Simulation summary

When the gas-phase reaction InMe2(OiPr) → InHMe2 + Me2CO is calculated with ωB97M(2)//PBE0-D3(BJ) (remark: not checked against measurements), the enthalpy of activation at 298 K (one step) is 101.7 kJ mol⁻¹.

We ran ωB97M(2)//PBE0-D3(BJ) on the gas-phase reaction Si2H6 + NH3 → SiH3(NH2) + SiH4 (remark: not checked against measurements; the barrier from the reactants' complex may be much higher) and found that its ΔH‡ (298 K), one step, relative to separated reactants is 163.5 kJ mol⁻¹.

We ran ωB97M-V//PBE0-D3(BJ) on the gas-phase reaction Zn(iPr-amd)(C2H5) → ZnH(iPr-amd) + C2H4 (iPr-amd: N,N'-diisopropylacetamidinate) (remark: this method missed its lab check on main-group barriers) and found that its activation enthalpy at 298 K (one step) is 190.3 kJ mol⁻¹.

We ran r2SCAN-D4//PBE0-D3(BJ) on the gas-phase reaction V(OEt)4 + H2O → V(OH)(OEt)3 + EtOH (remark: not checked against measurements; the saddle lies below the separated products; the barrier from the reactants' complex may be much higher) and found that its ΔH‡ (298 K), one step, relative to separated reactants is 4.1 kJ mol⁻¹.

When the gas-phase oxidative addition Ir(EtCp) + CH3OH → IrH(CH3O)(EtCp) is calculated with PBE0-D3(BJ)//ωB97X-D3(BJ) (remark: the same calculation in ωB97M-V missed its lab check on activation energies; strong spin-orbit coupling is left out), the singlet TS enthalpy relative to isolated reactants (T = 298 K) is -72.1 kJ mol⁻¹.

When the metathesis reaction Si(CH3)4 + Si2H6 → SiH(CH3)3 + CH3SiH2SiH3 in the gas phase is calculated with ωB97M-V//ωB97X-D3(BJ) (remark: not checked against measurements), the singlet TS enthalpy relative to isolated reactants (T = 298 K) is 293.7 kJ mol⁻¹.

When the gas-phase reaction WF6 + Si(OOH)(OSiH3)3 → W(OOSi(OSiH3)3)F5 + HF (second reactant: a molecular model of a hydroperoxide; surface modeled: silica) is calculated with PBE0-D3(BJ)//ωB97X-D3(BJ) (remark: not checked against measurements), the singlet TS enthalpy relative to isolated reactants (T = 298 K) is 69.8 kJ mol⁻¹.

When the gas-phase reaction Ru(chd)(CO)2 + Si(CH3)(OSiH3)3 → Ru(Si(OSiH3)3)(CH3)(chd)(CO)2 (second reactant: a molecular model of a methyl; surface modeled: a low-k organosilicate; chd: 1,3-cyclohexadiene) is calculated with PW6B95-D3(BJ)//ωB97X-D3(BJ) (remark: not checked against measurements), the singlet TS enthalpy relative to isolated reactants (T = 298 K) is 34.1 kJ mol⁻¹.

We ran ωB97M-V//ωB97X-D3(BJ) on the gas-phase ligand exchange SiCl(CH3)3 + AlH3 → SiHCl(CH3)2 + AlH2(CH3) (remark: not checked against measurements) and found that its singlet TS enthalpy relative to isolated reactants (T = 298 K) is 94.0 kJ mol⁻¹.

When the gas-phase reaction InMe2(OiPr) + NH3 → InMe2(NH2) + iPrOH is calculated with ωB97M-V//PBE0-D3(BJ) (remark: not checked against measurements; the saddle lies below the separated products; the reactants first form a complex; the barrier from the reactants' complex may be much higher), the ΔH‡ (298 K), one step, relative to separated reactants is -32.2 kJ mol⁻¹, the one-step free-energy barrier at T = 298 K and p = 1 bar, measured from the isolated reactants is 17 kJ mol⁻¹, the one-step free-energy barrier at T = 500 K and p = 1 bar, measured from the isolated reactants is 50 kJ mol⁻¹ and the one-step free-energy barrier at T = 700 K and p = 1 bar, measured from the isolated reactants is 82 kJ mol⁻¹.

We ran ωB97M(2)//PBE0-D3(BJ) on the gas-phase reaction Sn(NEtMe)4 + H2O → Sn(NEtMe)3(OH) + HNEtMe (remark: not checked against measurements; the reactants first form a complex; the barrier from the reactants' complex may be much higher) and found that its ΔH‡ (298 K), one step, relative to separated reactants is -0.8 kJ mol⁻¹.

When the gas-phase reaction W(NEtMe)6 + NH3 → W(NH2)(NEtMe)5 + HNEtMe is calculated with r2SCAN-D4//PBE0-D3(BJ) (remark: not checked against measurements; the barrier from the reactants' complex may be much higher), the ΔH‡ (298 K), one step, relative to separated reactants is 247.6 kJ mol⁻¹.